PBE0 gives grossular (Al<sub>2</sub>Ca<sub>3</sub>Si<sub>3</sub>O<sub>12</sub>) a static dielectric constant of 8.7. In experiments on it, the static permittivity is 8.53 (grossular, 298 K).
PBE+D3 gives Ba3MgNb2O9 in P-3m1 a static dielectric constant of 42.9. In experiments on it, the static permittivity is 32 (perovskite, ceramic, 2 mol% Mn added, at 9.9 GHz).